Relaxed structures from a DFT study of the reaction SnH2* → SnH* + H* (decomposition of an adsorbed fragment; the group's H moves to a surface Ge atom that is bonded to its site) bridging neighbouring atoms of two dimers in one row (Ge and Ge) on otherwise clean Si(001)-2×1, with its top layer of Ge

They can include metastable forms, forms that only their symmetry keeps from distorting, and reference structures, such as a clean host or a free molecule. Many lattices were held, and may come from another functional. Learned potentials proposed many of the starting structures, and made any amorphous part.

A slab (16 Ge, 34 H, 96 Si and 1 Sn atoms), relaxed in r2SCAN+rVV10 with the first 64 atoms held:
147
Lattice="15.3748 0 0 0 15.3748 0 0 0 25" pbc="T T F"
H 1.922 0.789 6
H 5.766 0.789 6
H 9.609 0.789 6
H 13.453 0.789 6
H 1.922 3.055 6
H 5.766 3.055 6
H 9.609 3.055 6
H 13.453 3.055 6
H 1.922 4.633 6
H 5.766 4.633 6
H 9.609 4.633 6
H 13.453 4.633 6
H 1.922 6.899 6
H 5.766 6.899 6
H 9.609 6.899 6
H 13.453 6.899 6
H 1.922 8.476 6
H 5.766 8.476 6
H 9.609 8.476 6
H 13.453 8.476 6
H 1.922 10.742 6
H 5.766 10.742 6
H 9.609 10.742 6
H 13.453 10.742 6
H 1.922 12.32 6
H 5.766 12.32 6
H 9.609 12.32 6
H 13.453 12.32 6
H 1.922 14.586 6
H 5.766 14.586 6
H 9.609 14.586 6
H 13.453 14.586 6
Si 1.922 1.922 6.968
Si 5.766 1.922 6.968
Si 9.609 1.922 6.968
Si 13.453 1.922 6.968
Si 1.922 5.766 6.968
Si 5.766 5.766 6.968
Si 9.609 5.766 6.968
Si 13.453 5.766 6.968
Si 1.922 9.609 6.968
Si 5.766 9.609 6.968
Si 9.609 9.609 6.968
Si 13.453 9.609 6.968
Si 1.922 13.453 6.968
Si 5.766 13.453 6.968
Si 9.609 13.453 6.968
Si 13.453 13.453 6.968
Si 0 1.922 8.327
Si 3.844 1.922 8.327
Si 7.687 1.922 8.327
Si 11.531 1.922 8.327
Si 0 5.766 8.327
Si 3.844 5.766 8.327
Si 7.687 5.766 8.327
Si 11.531 5.766 8.327
Si 0 9.609 8.327
Si 3.844 9.609 8.327
Si 7.687 9.609 8.327
Si 11.531 9.609 8.327
Si 0 13.453 8.327
Si 3.844 13.453 8.327
Si 7.687 13.453 8.327
Si 11.531 13.453 8.327
Si 3.866 -0.001 9.687
Si 15.328 0.002 9.68
Si 3.893 3.845 9.686
Si 7.674 3.841 9.687
Si 11.565 3.846 9.696
Si 15.349 3.845 9.688
Si 3.862 7.684 9.68
Si 7.646 7.687 9.68
Si 11.564 7.678 9.67
Si 15.335 7.685 9.681
Si 3.89 11.535 9.676
Si 7.663 11.534 9.672
Si 11.582 11.54 9.671
Si 15.364 11.533 9.681
Si 7.642 15.372 9.691
Si 11.538 15.373 9.688
Si 9.613 7.652 10.936
Si 9.628 11.544 10.93
Si 1.902 0.003 10.958
Si 1.939 3.847 10.958
Si 9.616 3.85 10.992
Si 1.907 7.689 10.962
Si 1.946 11.532 10.96
Si 9.588 15.365 10.988
Si 13.429 0.015 11.109
Si 5.791 3.847 11.122
Si 13.462 3.853 11.131
Si 5.748 7.684 11.108
Si 13.442 7.672 11.111
Si 5.779 11.542 11.107
Si 13.471 11.533 11.104
Si 5.75 15.372 11.131
Si 9.641 9.603 12.19
Si 1.919 1.925 12.29
Si 9.599 1.917 12.322
Si 1.918 5.767 12.296
Si 9.611 5.771 12.33
Si 1.945 9.613 12.297
Si 9.529 13.424 12.32
Si 1.92 13.456 12.292
Si 5.764 1.927 12.519
Si 13.446 1.924 12.524
Si 5.766 5.772 12.52
Si 13.426 5.769 12.541
Si 5.776 9.612 12.477
Si 13.493 9.609 12.483
Si 5.77 13.45 12.531
Si 13.478 13.46 12.488
Si 7.831 9.596 13.619
Si 11.473 9.535 13.702
Si 11.469 13.484 13.747
Si 0.074 1.798 13.786
Si 7.752 1.809 13.812
Si 3.764 2.052 13.785
Si 11.454 2.076 13.819
Si 3.767 5.638 13.784
Si 11.416 5.701 13.817
Si 0.067 5.899 13.786
Si 7.745 5.891 13.828
Si 0.094 9.478 13.782
Si 3.799 9.737 13.786
Si 3.766 13.322 13.784
Si 0.079 13.585 13.79
Si 7.741 13.487 13.859
Ge 2.905 -0.001 14.595
Ge 10.48 0.08 14.641
Ge 8.645 3.846 14.65
Ge 0.936 3.85 14.596
Ge 2.926 7.693 14.603
Ge 0.943 11.531 14.595
Ge 10.52 11.499 14.607
Ge 10.804 7.671 15.032
Ge 8.302 7.818 15.178
Ge 8.11 11.455 15.153
Ge 0.523 0.006 15.401
Ge 3.32 3.845 15.399
Ge 11.03 3.877 15.411
Ge 0.534 7.689 15.4
Ge 3.331 11.527 15.4
Ge 8.114 15.356 15.417
H 11.449 7.757 16.427
Sn 7.116 9.557 17.005
H 8.574 9.609 18.011

A slab (16 Ge, 34 H, 96 Si and 1 Sn atoms), relaxed in r2SCAN+rVV10 with the first 64 atoms held:
147
Lattice="15.3748 0 0 0 15.3748 0 0 0 25" pbc="T T F"
H 1.922 0.789 6
H 5.766 0.789 6
H 9.609 0.789 6
H 13.453 0.789 6
H 1.922 3.055 6
H 5.766 3.055 6
H 9.609 3.055 6
H 13.453 3.055 6
H 1.922 4.633 6
H 5.766 4.633 6
H 9.609 4.633 6
H 13.453 4.633 6
H 1.922 6.899 6
H 5.766 6.899 6
H 9.609 6.899 6
H 13.453 6.899 6
H 1.922 8.476 6
H 5.766 8.476 6
H 9.609 8.476 6
H 13.453 8.476 6
H 1.922 10.742 6
H 5.766 10.742 6
H 9.609 10.742 6
H 13.453 10.742 6
H 1.922 12.32 6
H 5.766 12.32 6
H 9.609 12.32 6
H 13.453 12.32 6
H 1.922 14.586 6
H 5.766 14.586 6
H 9.609 14.586 6
H 13.453 14.586 6
Si 1.922 1.922 6.968
Si 5.766 1.922 6.968
Si 9.609 1.922 6.968
Si 13.453 1.922 6.968
Si 1.922 5.766 6.968
Si 5.766 5.766 6.968
Si 9.609 5.766 6.968
Si 13.453 5.766 6.968
Si 1.922 9.609 6.968
Si 5.766 9.609 6.968
Si 9.609 9.609 6.968
Si 13.453 9.609 6.968
Si 1.922 13.453 6.968
Si 5.766 13.453 6.968
Si 9.609 13.453 6.968
Si 13.453 13.453 6.968
Si 0 1.922 8.327
Si 3.844 1.922 8.327
Si 7.687 1.922 8.327
Si 11.531 1.922 8.327
Si 0 5.766 8.327
Si 3.844 5.766 8.327
Si 7.687 5.766 8.327
Si 11.531 5.766 8.327
Si 0 9.609 8.327
Si 3.844 9.609 8.327
Si 7.687 9.609 8.327
Si 11.531 9.609 8.327
Si 0 13.453 8.327
Si 3.844 13.453 8.327
Si 7.687 13.453 8.327
Si 11.531 13.453 8.327
Si 3.864 -0.001 9.687
Si 7.641 -0.001 9.689
Si 15.325 0.001 9.68
Si 3.892 3.844 9.684
Si 7.672 3.842 9.683
Si 11.566 3.846 9.693
Si 15.35 3.844 9.685
Si 3.858 7.683 9.678
Si 7.648 7.686 9.679
Si 11.56 7.679 9.671
Si 15.329 7.686 9.682
Si 3.891 11.536 9.677
Si 7.673 11.534 9.679
Si 11.583 11.539 9.677
Si 15.362 11.532 9.683
Si 11.534 15.373 9.688
Si 9.608 7.663 10.942
Si 1.9 0.001 10.957
Si 1.938 3.843 10.956
Si 9.613 3.848 10.984
Si 1.904 7.687 10.959
Si 1.946 11.531 10.96
Si 9.633 11.552 10.95
Si 9.582 15.362 10.988
Si 13.427 0.009 11.109
Si 5.79 3.84 11.117
Si 13.464 3.848 11.125
Si 5.746 7.679 11.101
Si 13.437 7.677 11.115
Si 5.782 11.547 11.105
Si 13.473 11.533 11.113
Si 5.749 15.372 11.129
Si 9.683 9.607 12.208
Si 1.918 1.922 12.291
Si 9.604 1.919 12.314
Si 1.913 5.764 12.29
Si 9.616 5.771 12.318
Si 1.938 9.609 12.295
Si 9.554 13.438 12.332
Si 1.919 13.454 12.292
Si 5.767 1.924 12.521
Si 13.444 1.922 12.519
Si 5.753 5.766 12.51
Si 13.427 5.764 12.53
Si 5.755 9.609 12.464
Si 13.476 9.609 12.499
Si 5.773 13.452 12.534
Si 13.466 13.462 12.497
Si 7.82 9.604 13.579
Si 11.464 9.599 13.737
Si 0.071 1.794 13.784
Si 7.758 1.795 13.81
Si 3.765 2.052 13.784
Si 11.452 2.059 13.809
Si 3.76 5.634 13.78
Si 11.421 5.68 13.806
Si 7.739 5.833 13.807
Si 0.063 5.894 13.781
Si 0.087 9.479 13.779
Si 3.789 9.738 13.788
Si 3.766 13.327 13.783
Si 11.461 13.432 13.756
Si 0.075 13.584 13.788
Si 7.749 13.529 13.854
Ge 2.903 0.001 14.595
Ge 10.537 0.044 14.646
Ge 0.931 3.847 14.594
Ge 2.912 7.689 14.591
Ge 0.937 11.531 14.594
Ge 8.671 3.815 14.657
Ge 10.884 7.672 15.003
Ge 8.374 7.788 15.045
Ge 8.276 11.476 14.993
Ge 10.785 11.51 14.994
Ge 0.521 0.004 15.4
Ge 3.315 3.844 15.397
Ge 11.056 3.864 15.414
Ge 0.526 7.687 15.393
Ge 3.323 11.533 15.395
Ge 8.154 15.368 15.43
H 11.413 7.723 16.445
Sn 7.726 9.647 16.976
H 9.32 9.669 17.74

A slab (16 Ge, 34 H, 96 Si and 1 Sn atoms), relaxed in r2SCAN+rVV10 with the first 64 atoms held:
147
Lattice="15.3748 0 0 0 15.3748 0 0 0 25" pbc="T T F"
H 1.922 0.789 6
H 5.766 0.789 6
H 9.609 0.789 6
H 13.453 0.789 6
H 1.922 3.055 6
H 5.766 3.055 6
H 9.609 3.055 6
H 13.453 3.055 6
H 1.922 4.633 6
H 5.766 4.633 6
H 9.609 4.633 6
H 13.453 4.633 6
H 1.922 6.899 6
H 5.766 6.899 6
H 9.609 6.899 6
H 13.453 6.899 6
H 1.922 8.476 6
H 5.766 8.476 6
H 9.609 8.476 6
H 13.453 8.476 6
H 1.922 10.742 6
H 5.766 10.742 6
H 9.609 10.742 6
H 13.453 10.742 6
H 1.922 12.32 6
H 5.766 12.32 6
H 9.609 12.32 6
H 13.453 12.32 6
H 1.922 14.586 6
H 5.766 14.586 6
H 9.609 14.586 6
H 13.453 14.586 6
Si 1.922 1.922 6.968
Si 5.766 1.922 6.968
Si 9.609 1.922 6.968
Si 13.453 1.922 6.968
Si 1.922 5.766 6.968
Si 5.766 5.766 6.968
Si 9.609 5.766 6.968
Si 13.453 5.766 6.968
Si 1.922 9.609 6.968
Si 5.766 9.609 6.968
Si 9.609 9.609 6.968
Si 13.453 9.609 6.968
Si 1.922 13.453 6.968
Si 5.766 13.453 6.968
Si 9.609 13.453 6.968
Si 13.453 13.453 6.968
Si 0 1.922 8.327
Si 3.844 1.922 8.327
Si 7.687 1.922 8.327
Si 11.531 1.922 8.327
Si 0 5.766 8.327
Si 3.844 5.766 8.327
Si 7.687 5.766 8.327
Si 11.531 5.766 8.327
Si 0 9.609 8.327
Si 3.844 9.609 8.327
Si 7.687 9.609 8.327
Si 11.531 9.609 8.327
Si 0 13.453 8.327
Si 3.844 13.453 8.327
Si 7.687 13.453 8.327
Si 11.531 13.453 8.327
Si 3.863 -0.002 9.688
Si 7.642 -0.001 9.689
Si 11.538 -0.001 9.688
Si 15.323 0 9.681
Si 3.892 3.843 9.682
Si 7.672 3.843 9.679
Si 11.574 3.846 9.687
Si 15.356 3.844 9.682
Si 3.852 7.683 9.677
Si 7.652 7.688 9.683
Si 11.557 7.686 9.678
Si 15.325 7.686 9.682
Si 3.886 11.535 9.674
Si 7.676 11.533 9.679
Si 11.582 11.533 9.684
Si 15.358 11.532 9.68
Si 1.898 0.001 10.958
Si 1.941 3.845 10.958
Si 9.619 3.848 10.967
Si 1.9 7.689 10.961
Si 9.604 7.69 10.964
Si 1.942 11.534 10.955
Si 9.628 11.548 10.963
Si 9.585 15.367 10.982
Si 13.428 -0.001 11.113
Si 5.79 3.834 11.112
Si 13.473 3.844 11.117
Si 5.744 7.677 11.094
Si 13.436 7.685 11.119
Si 5.781 11.546 11.095
Si 13.48 11.531 11.116
Si 5.75 15.368 11.127
Si 1.922 1.924 12.291
Si 9.613 1.926 12.305
Si 1.918 5.766 12.294
Si 9.638 5.771 12.294
Si 1.934 9.615 12.291
Si 9.734 9.624 12.27
Si 9.594 13.448 12.327
Si 1.919 13.453 12.292
Si 5.769 1.92 12.519
Si 13.45 1.92 12.509
Si 5.744 5.763 12.5
Si 13.441 5.76 12.516
Si 5.729 9.61 12.452
Si 13.463 9.61 12.509
Si 5.772 13.443 12.528
Si 13.445 13.455 12.506
Si 7.788 9.575 13.59
Si 0.072 1.794 13.781
Si 7.764 1.77 13.8
Si 3.768 2.049 13.785
Si 11.46 2.039 13.796
Si 3.762 5.633 13.79
Si 11.441 5.67 13.789
Si 7.75 5.772 13.76
Si 0.068 5.895 13.783
Si 0.084 9.483 13.776
Si 3.78 9.739 13.789
Si 11.49 9.723 13.804
Si 3.767 13.323 13.783
Si 11.462 13.306 13.794
Si 7.764 13.536 13.823
Si 0.067 13.581 13.78
Ge 0.932 3.845 14.594
Ge 8.697 3.775 14.646
Ge 2.914 7.69 14.596
Ge 0.936 11.534 14.591
Ge 2.904 15.372 14.593
Ge 10.597 15.357 14.596
Ge 8.597 11.523 14.831
Ge 8.487 7.689 14.978
Ge 10.983 7.697 14.957
Ge 0.521 -0.001 15.394
Ge 3.317 3.839 15.404
Ge 11.079 3.851 15.404
Ge 0.528 7.692 15.397
Ge 3.325 11.532 15.399
Ge 11.079 11.513 15.424
Ge 8.214 15.353 15.406
H 5.684 9.459 16.006
H 11.423 7.69 16.433
Sn 7.392 9.643 16.425

A slab (16 Ge, 34 H, 96 Si and 1 Sn atoms), relaxed in r2SCAN+rVV10 with the first 64 atoms held:
147
Lattice="15.3748 0 0 0 15.3748 0 0 0 25" pbc="T T F"
H 1.922 0.789 6
H 5.766 0.789 6
H 9.609 0.789 6
H 13.453 0.789 6
H 1.922 3.055 6
H 5.766 3.055 6
H 9.609 3.055 6
H 13.453 3.055 6
H 1.922 4.633 6
H 5.766 4.633 6
H 9.609 4.633 6
H 13.453 4.633 6
H 1.922 6.899 6
H 5.766 6.899 6
H 9.609 6.899 6
H 13.453 6.899 6
H 1.922 8.476 6
H 5.766 8.476 6
H 9.609 8.476 6
H 13.453 8.476 6
H 1.922 10.742 6
H 5.766 10.742 6
H 9.609 10.742 6
H 13.453 10.742 6
H 1.922 12.32 6
H 5.766 12.32 6
H 9.609 12.32 6
H 13.453 12.32 6
H 1.922 14.586 6
H 5.766 14.586 6
H 9.609 14.586 6
H 13.453 14.586 6
Si 1.922 1.922 6.968
Si 5.766 1.922 6.968
Si 9.609 1.922 6.968
Si 13.453 1.922 6.968
Si 1.922 5.766 6.968
Si 5.766 5.766 6.968
Si 9.609 5.766 6.968
Si 13.453 5.766 6.968
Si 1.922 9.609 6.968
Si 5.766 9.609 6.968
Si 9.609 9.609 6.968
Si 13.453 9.609 6.968
Si 1.922 13.453 6.968
Si 5.766 13.453 6.968
Si 9.609 13.453 6.968
Si 13.453 13.453 6.968
Si 0 1.922 8.327
Si 3.844 1.922 8.327
Si 7.687 1.922 8.327
Si 11.531 1.922 8.327
Si 0 5.766 8.327
Si 3.844 5.766 8.327
Si 7.687 5.766 8.327
Si 11.531 5.766 8.327
Si 0 9.609 8.327
Si 3.844 9.609 8.327
Si 7.687 9.609 8.327
Si 11.531 9.609 8.327
Si 0 13.453 8.327
Si 3.844 13.453 8.327
Si 7.687 13.453 8.327
Si 11.531 13.453 8.327
Si 3.865 0 9.687
Si 7.641 -0.001 9.686
Si 11.543 -0.001 9.682
Si 15.329 0.002 9.678
Si 3.894 3.845 9.684
Si 7.679 3.842 9.685
Si 11.574 3.846 9.692
Si 15.353 3.844 9.686
Si 3.852 7.684 9.678
Si 7.648 7.688 9.679
Si 11.558 7.684 9.678
Si 15.327 7.686 9.679
Si 3.884 11.536 9.674
Si 7.672 11.53 9.679
Si 11.576 11.532 9.685
Si 15.356 11.531 9.682
Si 1.902 0.004 10.959
Si 1.942 3.848 10.958
Si 9.625 3.847 10.983
Si 1.899 7.689 10.962
Si 9.598 7.665 10.954
Si 1.94 11.534 10.957
Si 9.623 11.519 10.967
Si 9.588 15.365 10.971
Si 5.751 0.001 11.127
Si 13.434 0.009 11.105
Si 5.793 3.842 11.115
Si 13.47 3.855 11.127
Si 5.744 7.677 11.094
Si 13.442 7.678 11.115
Si 5.778 11.548 11.096
Si 13.472 11.523 11.117
Si 1.923 1.926 12.292
Si 9.611 1.913 12.308
Si 1.917 5.767 12.298
Si 9.655 5.77 12.316
Si 1.935 9.615 12.294
Si 9.736 9.579 12.269
Si 9.574 13.437 12.297
Si 1.92 13.455 12.29
Si 5.772 1.929 12.523
Si 13.453 1.923 12.51
Si 5.752 5.77 12.506
Si 13.421 5.768 12.533
Si 5.727 9.609 12.452
Si 13.465 9.601 12.508
Si 5.767 13.451 12.524
Si 13.469 13.461 12.486
Si 7.788 9.627 13.587
Si 11.462 13.42 13.733
Si 0.075 1.799 13.782
Si 7.769 1.808 13.804
Si 3.769 2.055 13.787
Si 11.466 2.063 13.801
Si 3.764 5.637 13.789
Si 7.752 5.811 13.782
Si 11.436 5.799 13.829
Si 0.061 5.901 13.782
Si 0.084 9.478 13.778
Si 11.495 9.47 13.801
Si 3.781 9.74 13.791
Si 3.766 13.327 13.783
Si 0.074 13.585 13.783
Si 7.764 13.571 13.81
Ge 2.905 0.003 14.593
Ge 10.552 0.045 14.621
Ge 8.718 3.82 14.642
Ge 0.93 3.853 14.594
Ge 2.912 7.69 14.599
Ge 0.935 11.531 14.588
Ge 8.686 7.723 14.886
Ge 8.409 11.548 14.924
Ge 10.901 11.464 14.977
Ge 0.523 0.005 15.397
Ge 8.174 0.004 15.416
Ge 3.315 3.845 15.405
Ge 11.09 3.904 15.367
Ge 0.527 7.69 15.401
Ge 11.168 7.66 15.402
Ge 3.322 11.534 15.399
H 5.691 9.566 16.006
Sn 7.409 9.559 16.425
H 11.377 11.534 16.438

A slab (16 Ge, 34 H, 96 Si and 1 Sn atoms), relaxed in r2SCAN+rVV10 with the first 64 atoms held:
147
Lattice="15.3748 0 0 0 15.3748 0 0 0 25" pbc="T T F"
H 1.922 0.789 6
H 5.766 0.789 6
H 9.609 0.789 6
H 13.453 0.789 6
H 1.922 3.055 6
H 5.766 3.055 6
H 9.609 3.055 6
H 13.453 3.055 6
H 1.922 4.633 6
H 5.766 4.633 6
H 9.609 4.633 6
H 13.453 4.633 6
H 1.922 6.899 6
H 5.766 6.899 6
H 9.609 6.899 6
H 13.453 6.899 6
H 1.922 8.476 6
H 5.766 8.476 6
H 9.609 8.476 6
H 13.453 8.476 6
H 1.922 10.742 6
H 5.766 10.742 6
H 9.609 10.742 6
H 13.453 10.742 6
H 1.922 12.32 6
H 5.766 12.32 6
H 9.609 12.32 6
H 13.453 12.32 6
H 1.922 14.586 6
H 5.766 14.586 6
H 9.609 14.586 6
H 13.453 14.586 6
Si 1.922 1.922 6.968
Si 5.766 1.922 6.968
Si 9.609 1.922 6.968
Si 13.453 1.922 6.968
Si 1.922 5.766 6.968
Si 5.766 5.766 6.968
Si 9.609 5.766 6.968
Si 13.453 5.766 6.968
Si 1.922 9.609 6.968
Si 5.766 9.609 6.968
Si 9.609 9.609 6.968
Si 13.453 9.609 6.968
Si 1.922 13.453 6.968
Si 5.766 13.453 6.968
Si 9.609 13.453 6.968
Si 13.453 13.453 6.968
Si 0 1.922 8.327
Si 3.844 1.922 8.327
Si 7.687 1.922 8.327
Si 11.531 1.922 8.327
Si 0 5.766 8.327
Si 3.844 5.766 8.327
Si 7.687 5.766 8.327
Si 11.531 5.766 8.327
Si 0 9.609 8.327
Si 3.844 9.609 8.327
Si 7.687 9.609 8.327
Si 11.531 9.609 8.327
Si 0 13.453 8.327
Si 3.844 13.453 8.327
Si 7.687 13.453 8.327
Si 11.531 13.453 8.327
Si 3.865 -0.001 9.687
Si 11.539 -0.001 9.684
Si 15.327 0.002 9.68
Si 3.892 3.845 9.685
Si 7.675 3.841 9.688
Si 11.567 3.846 9.696
Si 15.35 3.845 9.689
Si 3.86 7.685 9.682
Si 7.643 7.686 9.678
Si 11.566 7.677 9.667
Si 15.334 7.686 9.682
Si 3.891 11.534 9.679
Si 7.661 11.534 9.673
Si 11.578 11.539 9.674
Si 15.363 11.532 9.683
Si 7.64 15.373 9.688
Si 9.612 7.649 10.926
Si 9.623 11.542 10.935
Si 1.901 0.004 10.958
Si 1.939 3.849 10.959
Si 9.619 3.847 10.992
Si 1.905 7.694 10.965
Si 1.945 11.532 10.963
Si 9.588 15.366 10.977
Si 13.427 0.014 11.108
Si 5.79 3.846 11.12
Si 13.462 3.854 11.132
Si 5.746 7.687 11.111
Si 13.44 7.674 11.112
Si 5.78 11.538 11.113
Si 13.469 11.531 11.107
Si 5.748 15.371 11.131
Si 9.636 9.594 12.184
Si 1.919 1.926 12.291
Si 9.598 1.911 12.318
Si 1.915 5.769 12.297
Si 9.611 5.771 12.323
Si 1.945 9.615 12.305
Si 9.527 13.432 12.31
Si 1.916 13.457 12.291
Si 5.762 1.925 12.518
Si 13.446 1.924 12.521
Si 5.759 5.772 12.515
Si 13.424 5.771 12.542
Si 5.774 9.61 12.491
Si 13.483 9.608 12.49
Si 5.768 13.45 12.533
Si 13.472 13.46 12.488
Si 7.835 9.575 13.627
Si 11.457 9.539 13.702
Si 11.459 13.488 13.743
Si 0.073 1.798 13.786
Si 7.75 1.802 13.808
Si 3.764 2.055 13.788
Si 11.454 2.075 13.815
Si 3.763 5.642 13.786
Si 11.412 5.703 13.815
Si 0.065 5.901 13.789
Si 7.742 5.879 13.812
Si 0.088 9.479 13.786
Si 3.8 9.739 13.801
Si 3.761 13.325 13.784
Si 0.074 13.585 13.788
Si 7.745 13.506 13.853
Ge 2.903 0.002 14.595
Ge 10.482 0.084 14.646
Ge 8.641 3.841 14.64
Ge 0.934 3.851 14.596
Ge 2.92 7.697 14.604
Ge 0.937 11.532 14.594
Ge 10.522 11.507 14.623
Ge 10.799 7.67 15.031
Ge 8.122 11.46 15.122
Ge 8.303 7.792 15.172
Ge 0.52 0.006 15.4
Ge 3.317 3.848 15.402
Ge 11.024 3.878 15.402
Ge 0.531 7.689 15.407
Ge 3.323 11.532 15.403
Ge 8.112 15.362 15.428
H 5.762 9.53 16.14
H 11.445 7.757 16.426
Sn 7.294 9.565 17.079
